DD-r2SCANH run on calcium aluminum silicon nitride (CaAlSiN₃) (space group P2₁), neutral Si vacancy (VSi), periodic cell with 36 atoms finished: theoretical gap between filled and empty levels = 2.368 eV, net spin moment of the cell = 4 μB, largest spin moment on one atom = 0.598 μB
M05-2X run on silicon(IV) oxide (SiO₂) (space group Ibam), Si-site Be (BeSi) (site 2 of 2), 1/12 substitution finished: theoretical gap between filled and empty levels = 4.849 eV, net spin moment of the cell = 2 μB, largest spin moment on one atom = 0.729 μB
r2SCAN+rVV10 run on Al₄BaS₇ (space group Pmn2₁), S-site As (AsS) (site 3 of 4), 1/14 substitution finished: theoretical gap between filled and empty levels = 1.031 eV
GFN1-xTB (tight binding) run on Mo2S3Se (space group R3m), neutral S-on-Se antisite (site 1 of 2), 36-atom cell (remark: doubtful: it relaxed to a cell whose proportions differ from the given one's by over 8%) finished: theoretical gap between filled and empty levels = 0.169 eV
vdW-DF3-opt1 run on Sb2AsS2 (space group C2/m) finished: theoretical gap between filled and empty levels = 0.000 eV
DFT-PBEsol run on Sn4S6SeTe (space group Cm), In substituting for Sn (next to 5 S and 1 Te), 1 in 8 (remark: doubtful: the moment doesn't fit the electron count, so bands are partly filled on this k-mesh) finished: theoretical gap between filled and empty levels = 0.000 eV
DFT (LDA) run on AlGa₂N₂P (space group Imm2) finished: theoretical gap between filled and empty levels = 0.060 eV
DFT-HSE06 run on Al₂NP (space group Cm), P-site Ge (GeP) (site 1 of 2), 1/8 substitution finished: theoretical gap between filled and empty levels = 0.000 eV
DFT (LDA) run on β-arsenic(III) telluride, Te-site Li (LiTe) (3-fold site), 1/21 substitution finished: theoretical gap between filled and empty levels = 0.000 eV
MS0 run on In7P5Sb2 (space group Cm), Ga substituting for In (site 6 of 7), 1 in 21 finished: theoretical gap between filled and empty levels = 0.000 eV
M11 run on AlNaSe₂ (space group I4̄2d), Se-site Cl (ClSe), 1/16 substitution finished: theoretical gap between filled and empty levels = 4.019 eV, net spin moment of the cell = 1 μB, largest spin moment on one atom = 0.108 μB
DFT-PBEsol run on barium silicide (BaSi₂) (space group P4₃32), Ba-site Ta (TaBa), x_Ta = 25% finished: theoretical gap between filled and empty levels = 0.000 eV
r2SCAN+D3(BJ)-ATM run on In5Ga3Se8 (space group Pm), neutral Ga vacancy (site 1 of 3), 32-atom cell finished: theoretical gap between filled and empty levels = 0.000 eV
DFT (LDA) run on ordered Hf₀.₇₅Zr₀.₂₅S₁.₂₅Te₀.₇₅ (space group Pm) finished: theoretical gap between filled and empty levels = 0.000 eV
r2SCAN+rVV10 run on Ga₄NPAs₂ (space group Amm2), As-site Si (SiAs), 1/8 substitution finished: theoretical gap between filled and empty levels = 0.000 eV
MS1 run on ordered Sn₀.₁Si₀.₉ (space group I4̄), neutral Si vacancy (VSi) (site 2 of 3), periodic cell with 30 atoms finished: theoretical gap between filled and empty levels = 0.000 eV
HISS run on UCu2P2O10 (space group C2/m), neutral P-on-Cu antisite, 30-atom cell finished: theoretical gap between filled and empty levels = 0.934 eV, net spin moment of the cell = 0.000 μB, largest spin moment on one atom = 0.821 μB
r2SCAN+rVV10 run on chalcopyrite cadmium silicon diarsenide, Cd-site Pd (PdCd), 1/10 substitution finished: theoretical gap between filled and empty levels = 0.405 eV
DD-RSH-CAM run on BaCF (space group C2/m), C-site As (AsC), 1/8 substitution finished: theoretical gap between filled and empty levels = 2.296 eV, net spin moment of the cell = 1 μB, largest spin moment on one atom = 0.327 μB
DFT-HSE06 run on InPO4 (space group I41/amd), neutral P vacancy, 36-atom cell finished: theoretical gap between filled and empty levels = 2.124 eV, net spin moment of the cell = 1 μB, largest spin moment on one atom = 0.791 μB
DFT-HSE06 run on In₂PBi (space group I4̄2d) finished: theoretical gap between filled and empty levels = 0.000 eV
r2SCAN+SOC run on Si₃Ge₂Sn (space group Pm) finished: theoretical gap between filled and empty levels = 0.178 eV
DFT-HSE06 run on V₂CaO₅ (space group P2₁/m), Ca-site Ba (Ba_Ca), 1/4 substitution finished: theoretical gap between filled and empty levels = 3.318 eV, net spin moment of the cell = 0.000 μB, largest spin moment on one atom = 0.777 μB
BLYP run on Al₂Nb₃C (space group P4₁32) finished: theoretical gap between filled and empty levels = 0.000 eV
DFT-HSE06 run on Bi₄Ni₄Zr₂Hf (space group Fmm2), neutral Bi vacancy (VBi) (4-fold site), periodic cell with 33 atoms finished: theoretical gap between filled and empty levels = 0.000 eV
DFT-HSE06 run on ordered In₀.₅Ga₀.₅As₀.₂₅Sb₀.₇₅ (space group Amm2), Ga-site Sn (SnGa) (next to 4 Sb), x_Sn = 25% finished: theoretical gap between filled and empty levels = 0.000 eV
DD-RSH-CAM run on MoMg₃O₆ (space group R3), neutral Mo vacancy (VMo), periodic cell with 70 atoms finished: theoretical gap between filled and empty levels = 4.043 eV, net spin moment of the cell = 6 μB, largest spin moment on one atom = 0.861 μB
DFT-HSE06 run on FeSi-type cobalt monosilicide, Si-site Rh (RhSi), 1/16 substitution finished: theoretical gap between filled and empty levels = 0.000 eV
r2SCAN0 run on triclinic cupric tungstate, W-site Y (YW), 1/4 substitution (remark: not the ground state) finished: theoretical gap between filled and empty levels = 2.823 eV, net spin moment of the cell = 3 μB, largest spin moment on one atom = 1.190 μB
DFT-HSE06 run on CuRb₄Si₂O₇ (space group P1̄), neutral Rb vacancy (VRb) (11-fold site), periodic cell with 28 atoms finished: theoretical gap between filled and empty levels = 0.108 eV, net spin moment of the cell = 1 μB, largest spin moment on one atom = 0.684 μB
DFT-HSE06 run on ordered BeS₀.₅Se₀.₅ (space group I4̄2d), S-site Sb (SbS), 1/8 substitution finished: theoretical gap between filled and empty levels = 0.000 eV
DFT-HSE06 run on Ga₅InPAs₅ (space group P2), As-site O (OAs) (site 3 of 3), 1/10 substitution finished: theoretical gap between filled and empty levels = 0.000 eV